Computed values

Task: estimate the r2SCAN+D4 result for ZrRhBi (space group F-43m).
Answer: smallest energy separation to the next band among states near the valence band maximum 0.00 eV, hole effective mass in the lightest direction 0.53 m_e, largest principal effective mass of holes 0.53 m_e and energy separation between the highest and second-highest valence bands at the VBM k-point 0.00 eV

Q: What does r2SCAN+D4 give for Sb3AsO2S4 (space group P-1)?
A: The smallest energy separation to the next band among states near the valence band maximum is 0.32 eV, the hole effective mass in the lightest direction is 0.72 m_e, the largest principal effective mass of holes is 28.52 m_e, the energy separation between the highest and second-highest valence bands at the VBM k-point is 0.54 eV, the average in-plane hole effective mass is 2.03 m_e and the absolute CBM offset between spin channels is 0.00 eV.

Task: estimate the r2SCAN+D4 result for platinum(II) bromide (space group Pnnm).
Answer: smallest energy separation to the next band among states near the valence band maximum 0.07 eV, hole effective mass in the lightest direction 1.14 m_e, largest principal effective mass of holes 3.09 m_e, energy separation between the highest and second-highest valence bands at the VBM k-point 0.27 eV and limited density-of-states mass m_de for electrons 1.25 m_e

Q: What does r2SCAN+U give for LiCr2SbO6 (space group R3)?
A: The smallest energy separation to the next band among states near the valence band maximum is 0.04 eV, the hole effective mass in the lightest direction is 4.49 m_e, the largest principal effective mass of holes is 10.79 m_e and the energy separation between the highest and second-highest valence bands at the VBM k-point is 0.21 eV.

Q: What does r2SCAN+U give for Tl2NiMnO6 (space group P2_1/c)?
A: The smallest energy separation to the next band among states near the valence band maximum is 0.00 eV, the hole effective mass in the lightest direction is 0.90 m_e, the largest principal effective mass of holes is 9.73 m_e, the energy separation between the highest and second-highest valence bands at the VBM k-point is 0.18 eV, the absolute CBM offset between spin channels is 0.05 eV and the absolute VBM offset between spin channels is 0.50 eV.

Task: estimate the r2SCAN+U result for In5Cr3O12 (space group I2_13).
Answer: smallest energy separation to the next band among states near the valence band maximum 0.00 eV, hole effective mass in the lightest direction 34.14 m_e, largest principal effective mass of holes 34.14 m_e, energy separation between the highest and second-highest valence bands at the VBM k-point 0.10 eV, absolute CBM offset between spin channels 0.11 eV and absolute VBM offset between spin channels 0.90 eV

Q: What does r2SCAN+U give for Tl2MnVI6 (space group R-3)?
A: The smallest energy separation to the next band among states near the valence band maximum is 0.00 eV, the hole effective mass in the lightest direction is 4.14 m_e, the largest principal effective mass of holes is 5.01 m_e and the energy separation between the highest and second-highest valence bands at the VBM k-point is 0.21 eV.

Q: What does r2SCAN+U give for double perovskite La2FeCrO6 (space group R-3)?
A: The smallest energy separation to the next band among states near the valence band maximum is 0.03 eV, the hole effective mass in the lightest direction is 3.78 m_e, the largest principal effective mass of holes is 4.88 m_e and the energy separation between the highest and second-highest valence bands at the VBM k-point is 0.16 eV.